[r2SCAN+D3(BJ)] WTiS2Se2 (P3m1, no. 156): volume = 19.8 Å³/atom
[LDA] MgRh2NiC (P4/mmm, no. 123): volume = 12.0 Å³/atom
[HSE06] ordered CdS0.75Se0.25 (Cm, no. 8): volume = 26.3 Å³/atom
[vdW-DF3-opt2] LiZrPtIn (F-43m, no. 216), +1% biaxial strain in the (001) plane: volume = 17.3 Å³/atom
[r²SCAN] Ba2SrAl2As4 (C2/m, no. 12): volume = 28.4 Å³/atom
[PBEsol] ordered LiCl0.75Br0.25 (Pm-3m, no. 221), +2.4% biaxial strain in the (001) plane: volume = 17.8 Å³/atom
[PBEsol] HfVN2 (I41/amd, no. 141) (remark: not the ground state): volume = 10.1 Å³/atom
[PET-OMAD-S (machine-learned potential)] In4N2AsSb (Pmm2, no. 25): volume = 22.4 Å³/atom